DFT results

Task: estimate the transition-state theory on HSE06-D3(BJ)//r2SCAN+rVV10 result for the reaction [C4H9S]* + MoCl5 → Cl* + [C4H9S]MoCl4 at a full inhibitor layer of butanethiol (bound by BuSH + OH* → C4H9S* + H2O; 3.1 per nm²) on amorphous Ta₂O₅ with 4.7 OH/nm² (in-plane cell area 1.27 nm², pressure of the gas 10 Pa) (remark: not checked against measurements; a higher saddle may lie on the way; from a constrained structure, not a true saddle; in the adsorbed product the ligand only bridges to the surface; one patch of a glass that a learned potential made; other bonds change too; the products lie above the transition state; the separated products may be too high; the slab has a lower form; with estimated vibrations).
Answer: common logarithm of the net per-site reaction rate in s⁻¹ at 250 °C, competition from other reactions ignored 4.1, common logarithm of the net per-site reaction rate in s⁻¹ at 400 °C, competition from other reactions ignored 4.1 and common logarithm of the net per-site reaction rate in s⁻¹ at 550 °C, competition from other reactions ignored 4.0

Q: What does HSE06 give for a F atom occupying an O lattice site neighboring a Li atom occupying a Zn lattice site in InGaZnO₄ [P2/m, #10] (Ga and Zn ordered in rows, charge +1, spin 1/2, on the O site with 3 In and 1 Zn at a mean 2.12 Å, about Cs symmetry, nucleus: F with 1 Li at 2.08 Å and 3 In at 2.28 to 2.32 Å, part of the defect, 2.83 Å from the atom with the most spin) (remark: in a test radical the isotropic part was over 25% off the all-electron value)?
A: The ¹⁹F hyperfine A-tensor eigenvalue with the smallest absolute value is -12.5 MHz, the principal value of A(¹⁹F) with the second-largest magnitude is -13.7 MHz, the largest-magnitude principal value of the ¹⁹F hyperfine tensor is 18.7 MHz and the core-polarization contribution to the isotropic ¹⁹F hyperfine constant is -5.29 MHz.

Q: What does HSE06 give for a P atom occupying an Al lattice site in sapphire (Al₂O₃) (charge -1, spin 1/2, about C3 symmetry, nucleus: O with 3 Al at 1.84 to 1.94 Å and 1 P at 1.88 Å, 1.88 Å from the atom with the most spin, mean of 3 alike)?
A: The a_iso(¹⁷O) is 3.21 MHz, the axial component of the ¹⁷O hyperfine tensor, (A∥ − A_iso)/2 is -6.72 MHz, the e²qQ/h for ¹⁷O is 1.94 MHz, the EFG asymmetry parameter η is 0.33, the local spin population from Voronoi analysis is 0.039 electrons and the net p-electron spin within the atom's projector augmented-wave sphere is 0.021 electrons.

Task: estimate the rev-vdW-DF2 result for an Nb(110) substrate with a pseudomorphic Zn coating (remark: the same calculation in r2SCAN+rVV10 missed its lab check on wetting).
Answer: per-atom energy of deposited monolayer 1 relative to the unstrained bulk metal (negative if the film wets the substrate) -0.52 eV, formation energy per atom of monolayer 2 relative to the unstrained bulk metal 0.00 eV, formation energy per atom of monolayer 3 relative to the unstrained bulk metal 0.03 eV, first-monolayer wetting energy per unit area relative to the bulk metal (negative = wetting) -1.09 J m-2, E_b per atom at 1 ML vs. free atoms (positive = bound) 1.62 eV and energy per atom to bury the first monolayer beneath the top substrate layer 0.91 eV

Q: What does r2SCAN-D4/SMD//B3LYP-D4 give for the aqueous cleavage of the Si-O bond of Si(CH2NH2)(OH)2-OSiH3 (a cluster model of a low-k film or a silane's monolayer) by HF (3 further explicit waters, etchant at 1 mol/L, associative path) (remark: this method missed its lab check)?
A: The Gibbs free energy of the reactant complex relative to the separated reactants at 25 °C is -58.2 kJ mol⁻¹, the free energy of the Si–F bond-forming transition state TS1 relative to the isolated reactants at 25 °C is -27.0 kJ mol⁻¹, the ΔG(INT) vs. separated reactants (adduct, 25 °C) is -42.7 kJ mol⁻¹, the ΔG of TS2 vs. separated reactants (Si–O cleavage, 25 °C) is -10.0 kJ mol⁻¹ and the Gibbs free energy change from the separated reactants to the product complex at 25 °C is -41.9 kJ mol⁻¹.

Q: What does transition-state theory on rev-vdW-DF2//r2SCAN+rVV10 (no better than guessing on published processes) give for the initial uptake of tricarbonyl(trimethylenemethane)ruthenium after the inhibitor butanethiol (100 Pa; a full layer wherever it stays) on disordered RuO2 layer on Ru(0001), with 3.8 OH per nm² (a model of ruthenium's native oxide) versus amorphous SiO2 with 4.1 OH per nm² (precursor at 10 Pa) (remark: this method missed its lab check on sticking probabilities; first steps on ideal surfaces, not a film's selectivity; one patch of a glass that a learned potential made; the limits are for a further step that takes 1 s or no time; the reference surface relaxed to a lower form; the slab has a lower form; this approach missed its lab check on selectivity; uptake on oxidised Ru may be too low)?
A: The lower limit of log10 of the uptake rate on oxidized Ru over that on SiO₂ at 250 °C is -11.4, the lower limit of log10 of the uptake rate on oxidized Ru over that on SiO₂ at 350 °C is -9.5, the upper bound of the log10 uptake-rate ratio of oxidised Ru to SiO₂ at 250 °C is -9.1 and the upper bound of the log10 uptake-rate ratio of oxidised Ru to SiO₂ at 350 °C is -5.5.

Q: What does LDA give for polar o-Hf₀.₅Zr₀.₅O₂ with 12.5% of the cations replaced by Ga and 3.12% of the O sites left vacant as compensation ((001) film, +2% biaxial strain, one Hf₁₄Zr₁₄Ga₄O₆₂ SQS) (remark: not checked against measurements; the polar phase is strongly distorted)?
A: The average low-frequency dielectric constant at constant strain is 25.6, the out-of-plane static dielectric constant at fixed strain is 28.1, the mean optical dielectric constant is 5.14, the clamped static relative permittivity along a (long axis) is 21.0, the static dielectric constant along b at fixed strain is 27.8 and the static dielectric constant along the polar c axis at fixed strain is 28.1.

Task: estimate the RPBE on r2SCAN geometries result for the recoil ejection of Cl from the surface of initially bare TiN(100), then modified (N replaced by 3 Cl: 1.4 per nm²) (kick along the outward normal to the Cl atom, which has 4 Cl-Ti bonds to the surface and lies 0.95 Å below the highest atom, 0.71 nm² cell at 0 K) (remark: not checked against measurements).
Answer: energy cost of removing a neutral chlorine atom with all atomic positions fixed 4.07 eV

Task: estimate the HSE06 on r2SCAN+rVV10 geometries result for antipolar Pbca ZrO₂ co-doped with 3.12% Gd on the cation sublattice and 1.56% F on the anion sublattice (fully relaxed, single Zr₃₁GdO₆₃F SQS) (remark: not checked against measurements; 4f levels left out).
Answer: shift of the highest occupied level from its position in the polar Pca2_1 phase, using anion alignment -0.12 eV and CBM relative to the polar Pca21 phase's CBM, anion-aligned -0.18 eV

Task: estimate the PBEsol result for an interstitial Al atom in bixbyite In₂O₃ (lowest-energy state along the hop path) (remark: not checked against measurements).
Answer: relaxation volume at charge +3, Fermi level at the top of the valence band 21.5 Å3 and relaxation volume ΔV_rel of the +3 charge state, Fermi energy at the conduction band edge 37.4 Å3

Task: estimate the r2SCAN result for a Ga atom (bonded to 4 O; 3.96 Å from the defect) at interstitial H (charge -1; as H on metal; nearest metals Zn at 1.7 Å, In at 1.9 Å, Zn at 2.5 Å, Ga at 3.0 Å and In at 3.1 Å) in a-InGaZnO (In:Ga:Zn = 3:1:1) (remark: such values missed their lab check; a learned potential made the glass; usually not the lowest form at this charge).
Answer: ⁷¹Ga C_Q 15.3 MHz and EFG asymmetry parameter η 0.86

In the lab, V3B4 (Immm) shows a formation enthalpy of -486.6 kJ/mol (298 K).
Q: What does rev-vdW-DF2 give for V₃B₄ [Immm, #71] (remark: not checked against measurements)?
A: The formation energy is -0.83 eV per atom.

Q: What does PBE0-D3(BJ)/SMD//B3LYP-D4 with no outer waters give for the aqueous equilibrium [Ce(H2O)8]³⁺ + C2H4NO2⁻ ⇌ [Ce(C2H4NO2)(H2O)7]²⁺ + H2O (ligand, in any protonation state: glycinate) (remark: the same calculation in ωB97M-V/SMD missed its lab check; the method's mean absolute error on like measurements is 8.8 log units)?
A: The decadic logarithm of the complexation constant at 25 °C is 7.1.

Q: What does r2SCAN+rVV10 give for the reaction H2O(g) → OH* + H* (dissociative adsorption; OH goes to the Ga atom and H to the N atom) at two top atoms that surface each other across a trough (bare Ga and bare N) on clean GaN(10-10) (1.32 nm² cell) (remark: this method missed its lab check on barriers; no saddle was found)?
A: The activation barrier from the start of the path is 0.00 eV.

Q: What does HSE06 at r2SCAN's lattice give for an O vacancy neighboring an interstitial H atom in α-quartz SiO₂ [P3₂21, #154] (C1 geometry, q = -1)?
A: The length of the defect's H-Si bond is 1.524 Å.

Q: What does LDA give for antipolar Pbca Hf₀.₅Zr₀.₅O₂ co-doped with 6.25% Y and 3.12% Ti on the cation sublattice and charge-compensated by 1.56% vacancies on the O sublattice (fully relaxed, single Zr₁₅Hf₁₄Y₂TiO₆₃ SQS) (remark: not checked against measurements)?
A: The total energy difference with respect to the polar Pca2_1 polymorph is -7.9 meV per formula unit.

Q: What does r2SCAN-D4//ωB97X-D3(BJ) give for the gas-phase dissociative electron attachment e⁻ + SiCl3(acac) → SiCl2(acac) + Cl⁻ (acac: acetylacetonato) (remark: not checked against measurements)?
A: The thermochemical onset at 0 K is -0.74 eV.

Task: estimate the rev-vdW-DF2 result for an Pt(111) substrate with a pseudomorphic Al coating (remark: the same calculation in r2SCAN+rVV10 missed its lab check on wetting).
Answer: per-atom energy of deposited monolayer 1 relative to the unstrained bulk metal (negative if the film wets the substrate) -1.12 eV, formation energy per atom of monolayer 2 relative to the unstrained bulk metal -0.18 eV, formation energy per atom of monolayer 3 relative to the unstrained bulk metal 0.05 eV, first-monolayer wetting energy per unit area relative to the bulk metal (negative = wetting) -2.65 J m-2, E_b per atom at 1 ML vs. free atoms (positive = bound) 4.47 eV and energy per atom to bury the first monolayer beneath the top substrate layer -1.08 eV

Q: What does HSE06 on r2SCAN+rVV10 geometries give for polar orthorhombic (Pca21) ZrO2 with Ce on 6.25% of the cation sites ((001) film at +3% biaxial strain, one quasi-random Zr30Ce2O64 cell) (remark: not checked against measurements)?
A: The computed electronic band gap (counting any defect levels) is 3.80 eV.

Q: What does ωB97X-D3(BJ) give for the reactant complex of the gas-phase reaction HfCl4 + Si(OH)2(OSiH3)2 → Hf(OSi(OH)(OSiH3)2)Cl3 + HCl (singlet; second reactant: a molecular model of a geminal silanol; surface modeled: silica)?
A: The interatomic distance R(Hf-Cl) for the bond cleaved during the reaction is 2.42 Å, the hafnium-chlorine bond order from Mayer analysis for the bond that the reaction breaks is 0.94, the interatomic distance R(H-O) for the bond cleaved during the reaction is 0.97 Å, the hydrogen-oxygen bond order from Mayer analysis for the bond that the reaction breaks is 0.90, the Hf-O bond distance (bond that forms during the reaction) is 2.37 Å and the Mayer bond order of the Hf–O bond formed in the reaction is 0.30.

Task: estimate the PBEsol result for Pd₃Bi [Pmma, #51] (r²SCAN geometry, cell setting with c < b < a).
Answer: areal ballistic conductance for transport normal to the (001) plane 0.445 ×10¹⁵ S/m², areal ballistic conductance for transport normal to the (100) plane 0.336 ×10¹⁵ S/m², areal ballistic conductance for transport normal to the (010) plane 0.306 ×10¹⁵ S/m², areal ballistic conductance for transport normal to the (110) plane 0.322 ×10¹⁵ S/m², areal ballistic conductance for transport normal to the (101) plane 0.438 ×10¹⁵ S/m² and areal ballistic conductance for transport normal to the (011) plane 0.386 ×10¹⁵ S/m²

Q: What does transition-state theory on r2SCAN+rVV10 give for H2 adsorbed on a full inhibitor layer of benzaldehyde (bound by benzaldehyde → C7H5O* + ½ H2; 2.0 per nm²) on pristine W(110) (lateral cell area: 1.48 nm²) (remark: this method missed its lab check on layers' densities and losses)?
A: The Arrhenius E_des for intact molecular desorption at 250 °C is 0.03 eV, the log10 of the desorption prefactor of the molecularly adsorbed species in s⁻¹ at 250 °C is 12.9, the 150 °C rate constant for desorption as the intact molecule, as log10(k/s⁻¹) is 12.5, the 250 °C rate constant for desorption as the intact molecule, as log10(k/s⁻¹) is 12.6, the 350 °C rate constant for desorption as the intact molecule, as log10(k/s⁻¹) is 12.6 and the 450 °C rate constant for desorption as the intact molecule, as log10(k/s⁻¹) is 12.6.

Q: What does r2SCAN give for an O atom (bonded to 1 In and 2 Ga; 3.70 Å from the defect) at interstitial H (charge +1; as a hydroxyl; nearest metals In at 2.7 Å, In at 2.7 Å, In at 2.9 Å, Ga at 2.9 Å and In at 3.0 Å) in amorphous indium-gallium oxide (1:1 In:Ga) (remark: such values missed their lab check; a learned potential made the glass)?
A: The ¹⁷O quadrupolar coupling constant C_Q is 6.36 MHz and the EFG asymmetry parameter η is 0.25.

Task: estimate the PBEsol result for orthorhombic Pca2₁ HfO₂ ((101) film, biaxial strain ε = -2%, uniform switching, oxygen passing through the cation planes via the Pbcm structure) (remark: the same calculation in r2SCAN+rVV10 missed its lab check; real films switch at far lower fields).
Answer: theoretical intrinsic coercivity from the steepest slope of the polarization-reversal path, forward 16.2 MV/cm and intrinsic E_c from the steepest slope of the path (backward) 16.2 MV/cm